Computed values

Q: What does r²SCAN give for Pt$_{12}$Ni$_{3}$Fe (P4/mmm, tetragonal)?
A: The plasma frequency is 5.29 eV, the rms Fermi velocity is 3.52 ×10⁵ m/s, the resistivity times mean free path is 7.64 ×10⁻¹⁶ Ω m², the lowest plasma frequency is 4.91 eV, the highest plasma frequency is 5.47 eV and the resistivity times mean free path along best axis is 7.01 ×10⁻¹⁶ Ω m².

Task: estimate the HSE06 result for alpha-Mo$_{3}$Gd$_{2}$O$_{12}$.
Answer: calculated band gap 4.70 eV

Task: estimate the r²SCAN result for SnIn$_{3}$Mg$_{3}$ (P6$_{3}$/m, hexagonal).
Answer: plasma frequency 5.98 eV, rms Fermi velocity 8.92 ×10⁵ m/s, resistivity times mean free path 13.0 ×10⁻¹⁶ Ω m², lowest plasma frequency 5.82 eV, highest plasma frequency 6.06 eV and resistivity times mean free path along best axis 12.8 ×10⁻¹⁶ Ω m²

Q: What does r²SCAN give for Ca$_{7}$Sr$_{2}$Ba$_{3}$ (P2/m, monoclinic)?
A: The net magnetic moment is 0.08 μB per atom.

Task: estimate the r²SCAN result for AlZnPtRh (F-43m, cubic).
Answer: electrons per atom (filled shells, Rh 4d) 8.6, band centre from the Fermi level (filled shells, Rh 4d) -3.07 eV, electrons per atom (filled shells, Pt 5d) 9.1, band centre from the Fermi level (filled shells, Pt 5d) -4.49 eV, electrons per atom (filled shells, Zn 3d) 10 and band centre from the Fermi level (filled shells, Zn 3d) -7.91 eV

Task: estimate the r2SCAN+rVV10 shifted to the HSE06 gap result for BiCdK$_{2}$H (P2$_{1}$/m, monoclinic).
Answer: refractive index at long wavelengths 2.80, electronic permittivity 7.84, refractive index at 589 nm 3.72, birefringence at long wavelengths 0.640, birefringence at 589 nm 1.446 and onset of direct absorption at 1 per μm 1.26 eV

Q: What does r2SCAN+rVV10 give for CuBiFr$_{2}$Br$_{6}$ (Fm-3m, cubic)?
A: The mean Bader basin volume (Fr) is 41.9 Å³, the mean Bader basin volume (Bi) is 22.2 Å³, the mean Bader basin volume (Cu) is 12.8 Å³ and the mean Bader basin volume (Br) is 35.6 Å³.

Task: estimate the r2SCAN+U result for PaMn$_{4}$Li$_{3}$O$_{12}$ (Im-3, cubic).
Answer: site moments (Mn) 2.60 μB and site moments (Pa) 0.04 μB

Q: What does r²SCAN give for Ti4Cu2In5 (P2/m)?
A: The elastic constant (C11) is 171 GPa, the elastic constant (C12) is 61.7 GPa, the elastic constant (C13) is 58.4 GPa, the elastic constant (C22) is 170 GPa, the elastic constant (C23) is 65.9 GPa and the elastic constant (C33) is 186 GPa.

Q: What does r2SCAN+U give for CoCu$_{6}$O$_{8}$ (Fm-3m, cubic)?
A: The reflectance (450 nm) is 26 %, the reflectance (550 nm) is 23 %, the reflectance (633 nm) is 15 % and the reflectance (650 nm) is 15 %.

Q: What does HSE06 give for MnAg$_{2}$F$_{6}$ (P4$_{2}$/mnm, tetragonal)?
A: The calculated band gap is 2.55 eV.

Q: What does r2SCAN+U give for CuBi$_{2}$F$_{11}$ (P-1, triclinic)?
A: The volume is 14.3 Å³ per atom.

Task: estimate the r²SCAN result for BiAu$_{4}$Sb (F-43m, cubic).
Answer: calculated band gap with spin-orbit coupling 0.00 eV

Q: What does r²SCAN give for CoNiPt2 (Cmmm)?
A: The reflectance (450 nm) is 62 %, the reflectance (550 nm) is 63 %, the reflectance (633 nm) is 66 % and the reflectance (650 nm) is 66 %.

Q: What does r2SCAN+U give for UBaK$_{2}$I$_{8}$ (P2/m, monoclinic)?
A: The mean Bader charge (K) is 0.85 e, the mean Bader charge (Ba) is 1.54 e, the mean Bader charge (U) is 2.06 e and the mean Bader charge (I) is -0.66 e.

Q: What does r²SCAN give for Mg5Ag3 (I4/mmm)?
A: The unscreened plasma energy of free electrons is 7.36 eV, the least unscreened plasma energy over polarisations is 6.83 eV, the lowest plasmon is 8.93 eV, the plasmonic quality −ε1/ε2 at 633 nm is 1.0, the sunlight absorbed by an opaque piece is 21 % and the daylight through a 10 nm film is 19 %.

Q: What does r²SCAN give for Au$_{2}$ZrSc (Pm, monoclinic)?
A: The colour CIELAB (L*) is 77, the colour CIELAB (a*) is 1, the colour CIELAB (b*) is 8 and the colour CIELAB (C*) is 8.

Task: estimate the r²SCAN result for Y4Pt3Ga (Pmm2).
Answer: states at the Fermi level 0.66 per eV per atom

Task: estimate the r²SCAN result for ZrCuBiS$_{4}$ (Imma, orthorhombic).
Answer: field gradient Vzz (Bi) 8.51 ×10²¹ V/m², field gradient's asymmetry (Bi) 0.92, quadrupole coupling size (Bi) 86.9 MHz, highest NQR line (Bi) 13.4 MHz, field gradient Vzz (Cu) 1.19 ×10²¹ V/m² and field gradient's asymmetry (Cu) 0.50

Task: estimate the r2SCAN+rVV10 result for La6GeSb2S3 (C2/m).
Answer: band centre from the Fermi level (filled shells, Ge 4p) -1.25 eV, electrons per atom (filled shells, Sb 5s) 1.4, band centre from the Fermi level (filled shells, Sb 5s) -9.05 eV, electrons per atom (filled shells, Sb 5p) 3.6, band centre from the Fermi level (filled shells, Sb 5p) -2.21 eV and electrons per atom (filled shells, S 3p) 4.6

Task: estimate the r²SCAN result for gamma-CuTi-type AgZr.
Answer: mean Bader charge (Ag) -0.78 e

Task: estimate the r2SCAN+rVV10 result for Bi$_{5}$In (Cmmm, orthorhombic).
Answer: colour CIELAB (L*) 90, colour CIELAB (a*) 1, colour CIELAB (b*) 2 and colour CIELAB (C*) 2

Q: What does r2SCAN+rVV10 give for Na$_{2}$Se·5H$_{2}$O (Cmcm, orthorhombic)?
A: The hole mass (along a) is 2.6 m_e, the hole mass (along c) is 4.5 m_e and the hole mass (along b) is 44 m_e.

Q: What does r²SCAN give for AlCuMg (Fmmm, orthorhombic)?
A: The plasma frequency is 6.63 eV, the rms Fermi velocity is 10.3 ×10⁵ m/s, the resistivity times mean free path is 11.9 ×10⁻¹⁶ Ω m², the lowest plasma frequency is 5.54 eV, the highest plasma frequency is 7.18 eV and the resistivity times mean free path along best axis is 9.99 ×10⁻¹⁶ Ω m².